Simulation summary

Q: What does RPBE//rev-vdW-DF2 give for OH on Mo(321) at an initial Cp coverage of 2.4 nm⁻² (1.67 nm² surface supercell) (remark: the same calculation in rev-vdW-DF2 missed its lab check on clean surfaces; the layer rearranges into a lower form than its reference)?
A: The ΔE<sub>form</sub> (ref. H<sub>2</sub>O(g) and H<sub>2</sub>(g)) is -1.17 eV.

Task: estimate the r2SCAN result for a V<sub>Hf</sub>-Ta<sub>Hf</sub> pair in ordered Hf<sub>0.5</sub>Zr<sub>0.5</sub>O<sub>2</sub> in Pc, No. 7 (polar orthorhombic, layer-by-layer Hf/Zr ordering on (001), defect charge -1) (remark: such values missed their lab check, which had only other elements; the frozen core may make Hf's shifts 10 to 20% too large).
Answer: Hf 4f initial-state CLS (binding-energy scale, perfect-crystal reference) of one atom at a distance of 4.1 Å from the defect centre -0.45 eV and Hf 4f initial-state CLS (binding-energy scale, perfect-crystal reference) of one atom at a distance of 5.6 Å from the defect centre -0.04 eV

Q: What does r2SCAN give for a Ga atom (bonded to 4 O at 1.81 to 1.87 Å) (the higher in coupling of 2 such) in amorphous mixed oxide of indium, gallium and zinc in the atomic proportions 2:3:1 (sample 4, generated by quenching, no defect introduced) (remark: such values missed their lab check; a learned potential made the glass)?
A: The ⁷¹Ga quadrupolar coupling constant C_Q is 19.6 MHz and the electric-field-gradient (EFG) asymmetry η is 0.44.

Task: estimate the HSE06 ΔSCF on r²SCAN+rVV10 geometries result for a C atom (bonded to 3 H and N; one of 6 alike) of intact adsorbed HfCp(NMe2)3 on fluorinated m-HfO<sub>2</sub>(001) with 7.6 bridging F/nm² (surface coverage 0.95 nm⁻²) (remark: not checked against measurements; one of several forms of this termination; the surface is metastable, as it has a lower form).
Answer: C 1s core-level shift relative to C bonded to 3 H and one N in gas-phase CpHf(NMe2)3 -0.03 eV

Q: What does r²SCAN+rVV10 give for the reaction O-H* + O-Ge(OH)3* → (O)2Ge(OH)2* + H2O (condensation; following O-H* + GeCl4 → O-GeCl3* + HCl and then O-GeCl3* + H2O → O-GeCl2(OH)* + HCl and then O-GeCl2(OH)* + H2O → O-GeCl(OH)2* + HCl and then O-GeCl(OH)2* + H2O → O-Ge(OH)3* + HCl; the grafted Ge is bonded to one O of the surface) on amorphous SiO<sub>2</sub> with a surface OH density of 4.1 nm⁻² (1.45 nm² surface cell) (remark: one patch of a glass that a learned potential made)?
A: The energy of the slab's highest occupied state with respect to vacuum after reaction and desorption of any gaseous byproduct is -8.28 eV, the lowest unoccupied eigenvalue of the final-state slab (E<sub>vac</sub> = 0, any gas-phase product removed) is -2.07 eV and the difference in surface-normal dipole per cell, reacted surface without any gaseous product minus the step's starting surface (positive towards the vacuum) is 0.17 e Å.

Task: estimate the TASK result for oxygen vacancy near the Al<sub>2</sub>SiO<sub>5</sub>/GaN(0001) interface (3.3 Å into amorphous Al<sub>2</sub>SiO<sub>5</sub> from interface 1 (Ga face, (0001), of GaN against Al<sub>2</sub>SiO<sub>5</sub>), site bonded to 2 Al + 1 Si) (remark: one site in one model; one charge is only metastable; includes a wider rearrangement of the stack; not converged with the cell's size; a lower structure may be missing; the same calculation in HSE06 missed its lab check).
Answer: (+2/+1) charge transition level above the VBM of GaN 4.33 eV

Q: What does LAK on r²SCAN geometries give for an O atom (bonded to 2 In and 2 Zn; 3.97 Å from the defect) at interstitial H (charge +1; as a hydroxyl; nearest metals Zn at 2.5 Å, In at 2.6 Å, In at 2.6 Å, Zn at 2.7 Å and In at 2.8 Å) in amorphous In-Zn oxide (In:Zn = 2:1) (remark: such values missed their lab check; a learned potential made the glass)?
A: The ¹⁷O C_Q is -2.22 MHz.

Q: What does LC-ωPBE-D3(BJ)/SMD//B3LYP-D4 give for the aqueous oxidation of the Ge-Si bond of Ge(OH)-Si at a corner of a ten-atom cage cut from silicon and capped with H, as on a (111) face, with Si elsewhere (a cluster model of SiGe) by H2O2 (3 further explicit waters, etchant at 1 mol/L, an alternative to the lowest path found, multistep oxidation) (remark: this method missed its lab check; ωB97M-V's barriers for Ge and SiGe are far above those from measured etch rates)?
A: The Δ‡G at 25 °C (greatest increase from the reactants or any preceding local minimum) is 122.9 kJ mol⁻¹.

Q: What does optB88-vdW//rev-vdW-DF2 give for the reaction Si3H8* → SiH3SiH2* + SiH3* on Si-terminated MnP-type RhSi(011) (axes b < a < c) precovered with 4.4 PF3 per nm² (1.58 nm² surface supercell) (remark: the same calculation in rev-vdW-DF2 missed its lab check on clean surfaces' barriers; only an estimate, as no saddle converged)?
A: The E<sub>TS</sub> relative to the gas-phase reactant is 0.19 eV.

Q: What does r²SCAN+rVV10//rev-vdW-DF2 give for the reaction Ta(Cp)* → Ta* + (Cp)* on Si-terminated TaSi2(10-12) precovered with 15.7 Si per nm² (1.53 nm² cell) (remark: the same calculation in rev-vdW-DF2 missed its lab check on clean surfaces' barriers; the layer has a lower arrangement that the search missed; the layer is metastable; DFT didn't follow the whole path; the clean surface's value is doubtful)?
A: The ΔE<sub>a</sub>,app (covered − clean), with gas-phase reference states is 1.06 eV.

Q: What does HSE06 on r²SCAN geometries give for GaAlAs<sub>2</sub> in the P-4m2 structure with 3.12% substitution of As by Se (6.8×10²⁰ cm⁻³) (periodically doped ordered alloy, neutral impurities, r2SCAN cell parameters from before doping, excluding SOC) (remark: not checked against measurements)?
A: The folding-corrected band slope dE/dk at the Fermi surface relative to the undoped band's is 1, the fraction of spectral weight remaining in the unfolded band at the Fermi surface (FS) is 95 %, the relative Se weight in the band's Fermi-surface states is 2.7 % and the host band weight on the substitution site before doping (at the Fermi surface) is 1.1 %.

Q: What does r2SCAN give for Au on Ta's site in amorphous Ta39Al14N47 (mean over sites) (remark: not checked against measurements; a learned potential made the glass; some hops differ from the host atom's; some hops don't start from their lowest state; sites were chosen for an easy hop of the host's atom)?
A: The dopant–vacancy pair binding energy, adjacent Ta vacancy, positive if attractive is -0.41 eV and the difference in vacancy-mediated diffusion activation energy from Ta self-diffusion, taken as barrier difference less vacancy binding energy is -0.62 eV.

Task: estimate the PBEsol ΔSCF on r²SCAN+rVV10 geometries result for a Cl atom (bonded to 3 Ta of the surface; one of 2 alike) of reacted BCl3 (split into BCl (on Ta) and 2 × Cl (on Ta)) on clean Ta(110) (surface coverage 0.81 nm⁻²) (remark: not checked against measurements; other products may be lower).
Answer: Cl 2p3/2 BE shift (after adding the work function of the surface without adsorbates, reference: Cl attached to B in BCl<sub>3</sub> vapor) -2.32 eV

Task: estimate the HISS result for oxygen vacancy in amorphous In–Ga–O (In:Ga = 2:1) (number of atoms: 180, sample index: 7, Fermi level: CBM, reference: ½O<sub>2</sub>) (remark: a learned potential made the glass; not checked against measurements; corrected for the glass's own relaxation).
Answer: site-minimum formation energy, charge +2 1.89 eV

Q: What does RPBE//rev-vdW-DF2 give for CO2 adsorbed on Ru(10-15) precovered with 14.8 O per nm² (1.35 nm² cell) (remark: the same calculation in rev-vdW-DF2 missed its lab check on clean surfaces; the search may have missed a lower arrangement of the layer)?
A: The adsorption energy E<sub>ads</sub> (negative = bound) is 0.40 eV.

Q: What does rev-vdW-DF2 give for AbC/AbC-stacked SnSSe over HfSe<sub>2</sub> (S, Sn and Se planes from the bottom up) (atomic planes listed from the bottom, A/B/C for anions, layers strained to share one in-plane unit cell) (remark: not checked against measurements)?
A: The potential step (top vacuum minus bottom vacuum) is 182.2 mV, the interlayer shear phonon frequency with the layers treated as rigid is 17.7 1/cm and the layer-breathing mode (LBM) frequency for rigid layers is 29.5 1/cm.

Task: estimate the rev-vdW-DF2 result for the reaction cyclo[C(O)CH2CH2CHCHCH2CH2CH]* + O* → cyclo[C(O)CH2CH2CCHCH2CH2CH]* + OH* on Pt(111).
Answer: d(C–H) at the transition state for the bond being cleaved 1.33 angstrom, H-O bond length in the transition state (forming bond) 1.29 angstrom, magnitude of the imaginary vibrational wavenumber at the saddle point, slab kept rigid 1339 1/cm, net atomic Bader charges summed over the adsorbate in the transition state -0.56 e and ZPE correction to the forward barrier -0.18 eV

Q: What does ωB97X-D3(BJ) give for the gas-phase silylation reaction WOF<sub>4</sub> + Si<sub>2</sub>Cl<sub>6</sub> → WO(SiCl<sub>3</sub>)F<sub>3</sub> + SiCl<sub>3</sub>F?
A: The distance between the W and F atoms of the reacting bond in the first reactant is 1.85 angstrom, the MBO of the reacting W–F bond in reactant 1 is 1.02, the Hirshfeld partial charge on the W atom of the first reactant is 1.01 e, the reactive silicon–silicon bond length in the second reactant is 2.31 angstrom, the Mayer bond order for the Si-Si bond of the second reactant that undergoes reaction is 0.90 and the Hirshfeld charge of the reacting Si atom in the second reactant is 0.24 e.

Q: What does TASK give for germanium on the indium site near the interface of a-HfO<sub>2</sub> on a-In<sub>3</sub>GaZn<sub>2</sub>O<sub>8</sub> (interface 2, depth 0.7 Å into a-In<sub>3</sub>GaZn<sub>2</sub>O<sub>8</sub>, 6 oxygen neighbors) (remark: one site in one model; one charge is only metastable; the glass itself may hold the carrier; the same calculation in HSE06 missed its lab check)?
A: The (+1/-1) charge transition level above the a-In<sub>3</sub>GaZn<sub>2</sub>O<sub>8</sub> VBM is 2.70 eV and the (0/-1) charge transition level above the a-In<sub>3</sub>GaZn<sub>2</sub>O<sub>8</sub> VBM is 2.15 eV.

Q: What does r²SCAN+rVV10 give for a neutral Ga atom on Si's site in clean strained Si(001)-(2×1), ε<sub>∥</sub> = +3.0% (surface cell area 2.51 nm²) (remark: this method missed its lab check; a bare dimer is flat rather than buckled in some state; a structure isn't fully relaxed; on this stretched face a flat dimer may be lower; the reference has a trapped carrier, so it depends on that one's depth)?
A: The layer-9-to-top-layer segregation energy, negative values favour segregation is -1.24 eV, the segregation energy from the ninth to the third atomic layer (between the dimer rows), negative if favourable is -0.55 eV, the energy change on moving the atom from the ninth to the fourth layer, between dimer rows is -0.38 eV and the segregation energy from the ninth to the sixth atomic layer, negative if favourable is -0.15 eV.

Q: What does PBEsol on HSE06 geometries give for Al on Si's site next to interstitial F in 4H-SiC in P63mc (4H polytype, charge -1, spin 1/2, on the hexagonal site of Si, about C1 symmetry, nucleus: Al with 1 F at 1.77 Å and 3 C at 1.94 to 1.99 Å, part of the defect, 2.44 Å from the atom with the most spin) (remark: this charge is never the stable one; the isotropic part lacks core polarization)?
A: The ²⁷Al isotropic hyperfine coupling constant is -4.40 MHz and the ²⁷Al anisotropic hyperfine constant b (A∥ = a + 2b) is 5.86 MHz.

Task: estimate the r²SCAN+rVV10 result for the etch step *OH + *OH → *O + H2O(g) (H2O forming from OH and a neighbouring OH; once the site has reacted with 2 HF) on Al<sub>2</sub>O<sub>3</sub>(1-102) (α phase, clean surface) (1.22 nm² supercell) (remark: not checked against measurements; the initial surface may have a lower form; the product is barely a minimum).
Answer: reverse activation energy relative to the adsorbed products 0.02 eV

Q: What does PBEsol on rescaled r²SCAN geometries give for an unsupported 0.7-nm-thick nanosheet with (110) faces, made of Nb in Im-3m, No. 229 (slab of 3 atomic layers, ordered O adlayer (6.4 atoms/nm²) on the top surface, 300 K, transport along [001]) (remark: not checked against measurements)?
A: The ballistic conductance per unit width at E − E<sub>F</sub> = -0.2 eV is 10.8 G₀/nm, the ballistic conductance per unit width at E − E<sub>F</sub> = -0.1 eV is 11.8 G₀/nm, the ballistic conductance per unit width at E − E<sub>F</sub> = +0.1 eV is 11.1 G₀/nm and the ballistic conductance per unit width at E − E<sub>F</sub> = +0.2 eV is 10.3 G₀/nm.

Q: What does ωB97M-V//ωB97X-D3(BJ) give for the gas-phase addition WO2Cl2 + HCOOH → WO(HCOO)(OH)Cl2 (remark: not checked against measurements)?
A: The Δ<sub>r</sub>H(298 K) is -51.4 kJ mol⁻¹, the free enthalpy of reaction Δ<sub>r</sub>G at 100 °C and 1 bar is 14.5 kJ mol⁻¹, the free enthalpy of reaction Δ<sub>r</sub>G at 200 °C and 1 bar is 31.9 kJ mol⁻¹, the free enthalpy of reaction Δ<sub>r</sub>G at 300 °C and 1 bar is 49.0 kJ mol⁻¹ and the free enthalpy of reaction Δ<sub>r</sub>G at 400 °C and 1 bar is 65.9 kJ mol⁻¹.

Q: What does r2SCAN give for an O atom (bonded to 1 Ga and 2 Zn; 2.79 Å from the defect) at an O vacancy (charge 0; the missing O was bonded to 2 Ga and 1 Zn; nearest metals Ga at 1.3 Å, Ga at 1.5 Å, Zn at 3.1 Å, Ga at 3.9 Å and In at 3.9 Å) in reduced-density amorphous InGaZnO<sub>4</sub> (ρ = 5.24 g cm⁻³) (remark: not checked against measurements; a learned potential made the glass; with the core hole its sign may differ)?
A: The O 1s BE shift (initial state only) vs. mean O BE of the defect-free film is -0.76 eV and the initial-state contribution to the O 1s binding energy shift, referenced to the same atom with no defect present is 0.18 eV.

Task: estimate the transition-state theory with Eckart tunneling on CCSD(T)//ωB97X-D3(BJ) result for VOCl<sub>3</sub> + SiH<sub>2</sub>Cl<sub>2</sub> → V(SiH<sub>2</sub>ClO)Cl<sub>4</sub> (addition, gas phase) (remark: not checked against measurements; may be far slower at low pressure; its basis overbinds saddles with such heavy atoms, so the barrier is probably too low).
Answer: log10 of the bimolecular rate constant in cm³/(molecule·s) at 100 °C (high-pressure limit) -33.4, log10 of the bimolecular rate constant in cm³/(molecule·s) at 200 °C (high-pressure limit) -29.5, log10 of the bimolecular rate constant in cm³/(molecule·s) at 300 °C (high-pressure limit) -26.9 and log10 of the bimolecular rate constant in cm³/(molecule·s) at 400 °C (high-pressure limit) -25.1

Q: What does HSE06 give for Si on C's site near the interface of nitrided SiO2 on the polar faces of 4H-SiC (0.4 Å into the 4H-SiC from interface 2, the C face, (000-1), of 4H-SiC against nitrided SiO2, at a site bonded to 1 O + 3 Si) (remark: one site in one model; a charge may be bound only by the small cell)?
A: The net spin magnetic moment in charge state -2 is 0.00 Bohr magnetons, the Si–O bond length, the shortest bond of the Si atom, in charge state -2 is 1.631 angstrom and the IAO charge of the Si atom, charge state -2 is 0.39 e.

Q: What does r2SCAN give for F on O's site in amorphous In-Ga-Zn oxide (In:Ga:Zn = 5:1:3) (at an O site originally bonded to Zn at 1.91 Å, Zn at 1.98 Å, In at 2.29 Å, In at 2.50 Å) (remark: a learned potential made the glass; not checked against measurements; one site in one model; includes a lasting rearrangement of the glass)?
A: The Fermi level, counted upwards from the conduction band minimum, at which the ion takes two electrons and parts into a neutral O vacancy and a distant ion (charge +1) is 1.52 eV.

Task: estimate the HSE06-D3(BJ)//r²SCAN+rVV10 result for the reaction C2H5* → H* + C2H4(g) (β-hydride elimination; the group's β H atom goes to the In atom that bore the alkyl) at two neighbouring top atoms (In-C2H5 and In-H) on H-precovered InN(0001), reaction site excepted (0.75 ML H coverage, 1.30 nm² surface cell) (remark: not checked against measurements).
Answer: activation energy (largest minimum-to-saddle rise) 1.18 eV, reverse reaction barrier measured from an intermediate 1.10 eV and overall energy barrier including desorption (largest rise from any state to a later one) 1.65 eV

Task: estimate the LAK on r²SCAN geometries result for an In atom (bonded to 5 O; 3.66 Å from the defect) at an O vacancy holding two H (charge 0; as two H on metals; the missing O was bonded to 3 In and 1 Zn; nearest metals In at 2.1 Å, In at 2.1 Å, Zn at 2.3 Å, In at 2.5 Å and Zn at 2.9 Å) in amorphous In-Ga-Zn oxide (In:Ga:Zn = 3:1:1) (remark: such values missed their lab check, which had only other elements; a learned potential made the glass).
Answer: QCC C_Q for In-115 197 MHz

Q: What does r²SCAN+rVV10 give for the band of the C-C stretch of C bonded to three C and Ru (mixed with the antisymmetric deformation of CH3 bonded to C; one mode per cell) at the reacting site after the step Ru(dmbd)(CO)3 → Ru(dmbd)(CO)2* + CO (dmbd = 2,3-dimethylbutadiene) on β-Si<sub>3</sub>N<sub>4</sub>(0001) surface terminated with 6.0 NH<sub>2</sub> and 6.0 NH per nm² (1.5 nm² supercell) (remark: not checked against measurements; the product may have lower forms)?
A: The surface-normal component of the infrared intensity per cell is 0.1 km/mol.

Task: estimate the B3LYP-D4/C-PCM with 12 explicit outer waters result for the aqueous species WOCl(OH)<sub>4</sub>²⁻ (oct., spin mult. 2).
Answer: mean bond length ⟨W–Cl⟩ 2.620 angstrom, average W–O distance to the oxo ligands 1.758 angstrom, d<sub>avg</sub>(W–OH) 2.032 angstrom, number of H-bonds donated by the solute to the outer waters 3 and no. of H-bonds accepted from outer H₂O 9